Computed values

crystal & system & theory & remark & stable charge across the gap of amorphous InGaZnO4 [e] \\
\hline
Si substituting for Al near the a-Al$_2$O$_3$/a-InGaZnO$_4$ interface & at a depth of 0.9 Å in amorphous Al$_2$O$_3$ from interface 1, 4-fold coordinated by O & HISS & one site in one model; shallow levels aren't counted & 1 \\